Computed values

SiFI adsorbed on Si/Ti-terminated Ti5Si3(0001); rev-vdW-DF2 (remark: the program warned about an electronic state); shortest F–Ti bond length between adsorbate and surface: 2.13 Å; shortest Si–Ti bond length between adsorbate and surface: 2.42 Å; shortest I–Ti bond length between adsorbate and surface: 2.88 Å; F-Si bond length of the adsorbed species: 1.76 Å; Si-I bond length of the adsorbed species: 2.60 Å